We ran SevenNet-l3i5 (machine-learned potential) on the (100) surface of RhPt2B [Pmmn] (8.3 Å film) (remark: doubtful: the cells may differ in a second way, such as a distortion that only some of them made, so their differences needn't come from the stated change) and found that its surface energy is 1.57 J/m².
When the (110) facet of monoclinic Sn5Te6 [C2/m, no. 12] (6.2 Å thick film) is calculated with MACE-MPA-0 (machine-learned potential), the surface energy is 0.14 J/m².
When the (001) surface of AuIn8Bi2 [C2/m] (14.5 Å film) is calculated with HSE06 (remark: doubtful: it includes the strain energy of another functional's geometry), the surface energy is 0.27 J/m².
When the (010) facet of orthorhombic KBa2BiO5 [Immm, no. 71] (12.9 Å thick film) is calculated with r²SCAN, the surface energy is 0.73 J/m².
We ran PBEsol on the (001) facet of tetragonal Rh2ZnIn5 [P42/m, no. 84] (7.1 Å thick film) and found that its surface energy is 1.31 J/m².
When the (10-10) facet of hexagonal Fe6SiGe2 [P-62m, no. 189] (22.3 Å thick film) is calculated with PBEsol, the surface energy is 2.08 J/m².
When the (110) surface of Ti2TaRh3 [P4/mmm] (6.2 Å film) is calculated with r²SCAN, the surface energy is 2.18 J/m².
We ran r2SCAN+D3(BJ)-ATM on the (001) facet of ullmannite-type IrBiSe (6.3 Å thick film) and found that its surface energy is 1.08 J/m².